Calculated properties

hexagonal tungsten phosphide (112̄0) (space group No. 187) (t_film = 9.6 Å) was studied in PBEsol, where its work function φ equals 4.79 eV.
Within SCAN, monoclinic AlAs₃In₄P₂ (100) (space group No. 5) (t_film = 4.7 Å) is found to have a work function φ of 4.34 eV.
Within PBEsol, beta-zirconium monosilicide (010) (space group No. 63) (t_film = 14.8 Å) is found to have a work function φ of 3.27 eV.
Within rev-vdW-DF2, orthorhombic MoReS₂Te₂ (110) (space group No. 44) (t_film = 15.3 Å) is found to have a work function φ of 4.75 eV.
A two-dimensional structure of monoclinic CuGaI₄ (space group No. 12) (3 ML) was studied in r2SCAN, where its work function φ equals 5.14 eV.
The (100) surface of Co2Pt3Ni (space group C2/m) (13.1 Å film) was studied in PBEsol, where its work function φ equals 5.48 eV.
Within r2SCAN, a two-dimensional structure of hexagonal STeW (space group No. 186) (3 ML) (remark: doubtful) is found to have a work function φ of 3.08 eV.
Within rev-vdW-DF2, a sheet of CuAlPBr (space group R3m) (2 layers) (remark: doubtful) is found to have a work function φ of 4.66 eV.
zirconium carbosulfide MAX phase (112̄0) (t_film = 5.1 Å) was studied in PBEsol, where its work function φ equals 3.44 eV.
Within PBE, CaF2-type platinum dialuminide (110) (t_film = 12.6 Å) is found to have a work function φ of 4.49 eV.
The (001) facet of clinocervantite (antimony tetroxide) (t_film = 6.5 Å) was studied in PBEsol, where its work function φ equals 5.10 eV.
The (111) surface of fluorite-type PtSn2 (space group Fm-3m) (3.8 Å film) was studied in PBE, where its work function φ equals 4.10 eV.
Within PBEsol, tetragonal Co₂FeNi (100) (space group No. 119) (t_film = 3.5 Å) is found to have a work function φ of 4.74 eV.
Within revPBE, a two-dimensional structure of monoclinic MoReS₃Se (space group No. 6) (2 ML) (remark: doubtful) is found to have a work function φ of 4.06 eV.
A (110) film of TiO2 (about 12 Å thick, with Se for the outermost O) was studied in PBEsol, where its work function φ equals 4.39 eV.
Within PBEsol, B2 rhodium aluminide (110) (space group No. 221) (t_film = 4.2 Å) is found to have a work function φ of 4.73 eV.
Within PBE, rhombohedral CoNiSi₄ (112̄0) (space group No. 166) (t_film = 5.7 Å) is found to have a work function φ of 4.87 eV.
Within PBE, tetragonal Ge₂IrNiPd₂ (001) (space group No. 115) (t_film = 19.3 Å) is found to have a work function φ of 4.68 eV.
Within PBE, the (100) surface of HfWTe8 (space group P422) (6.5 Å film) is found to have a work function φ of 4.55 eV.
orthorhombic CuNi₂Sn (100) (space group No. 40) (t_film = 8.5 Å) was studied in PBE, where its work function φ equals 4.47 eV.
As substituting for Te (next to 3 Sb) in a sheet of GeSb2SeTe3 (1 in 12) was studied in LDA (remark: doubtful), where its work function φ equals 5.20 eV.
orthorhombic AlCoCuTi (110) (space group No. 25) (t_film = 8.7 Å) was studied in PBEsol, where its work function φ equals 4.49 eV.
A two-dimensional structure of monoclinic HfSe₂Te₂Zr (space group No. 10) (2 ML) was studied in r2SCAN+D3(BJ), where its work function φ equals 5.05 eV.
tetragonal Cu₆P₅Sr₂ (101) (space group No. 139) (t_film = 4.1 Å) was studied in PBE, where its work function φ equals 3.58 eV.
rhombohedral PdRuSi₄ (112̄0) (space group No. 166) (t_film = 4.0 Å) was studied in PBE, where its work function φ equals 4.68 eV.
trigonal CrPtTe₂ (112̄0) (space group No. 164) (t_film = 8.3 Å) was studied in PBEsol, where its work function φ equals 4.64 eV.
Within PW91, rhombohedral ordered In₀.₅Ga₀.₅Bi (112̄0) (space group No. 166) (t_film = 8.5 Å) is found to have a work function φ of 4.22 eV.
A two-dimensional structure of Mo₃NbS₁₂V₂ was studied in r2SCAN, where its work function φ equals 6.15 eV.
The (010) surface of NbW (space group Cmmm) (9.0 Å film) was studied in r2SCAN, where its work function φ equals 4.70 eV.
The (010) surface of CoNiSi2 (space group Pmn21) (5.1 Å film) was studied in r2SCAN, where its work function φ equals 5.01 eV.
Within optB88-vdW, a two-dimensional structure of monoclinic HfS₂Se₂Sn (space group No. 6) (1 layer thick) (remark: doubtful) is found to have a work function φ of 6.26 eV.
Within PBE, hexagonal HfNi₃ (0001) (space group No. 194) (t_film = 6.4 Å) is found to have a work function φ of 4.74 eV.